At the LAK level, KRh2As2 [I4/mmm, #139] (r2SCAN-relaxed structure) shows a Sharvin conductance per unit area through the (001) plane of 0.100 ×10¹⁵ S/m², a Sharvin conductance per unit area through the (100) plane of 0.374 ×10¹⁵ S/m², a Sharvin conductance per unit area through the (110) plane of 0.361 ×10¹⁵ S/m², a Sharvin conductance per unit area through the (101) plane of 0.360 ×10¹⁵ S/m² and a Sharvin conductance per unit area through the (111) plane of 0.354 ×10¹⁵ S/m².
At the RPBE level, B2 ScAl [Pm-3m, #221] (remark: not checked against measurements) shows a Sharvin conductance per unit area through the (001) plane of 0.378 ×10¹⁵ S/m², a Sharvin conductance per unit area through the (110) plane of 0.387 ×10¹⁵ S/m², a Sharvin conductance per unit area through the (111) plane of 0.380 ×10¹⁵ S/m² and a direction-averaged specific Sharvin conductance of 0.383 ×10¹⁵ S/m².